DFT results

α-cristobalite SiO2(101) with 4.9 single silanols per nm², etch step (*O)2HfF2 + HF(g) → (*O)HfF3 + *OH (HF breaking the Hf-O back bond; once the site has reacted with 1 HF; Hf in place of the reacting Si atom; the site also has a dative bond to *OH), 1.63 nm² cell
functional: r²SCAN+rVV10
remark: the saddle covers only part of the step; charges from the smooth valence density
combined Bader charge at the saddle point of the atoms originally in the gas phase: -0.05 e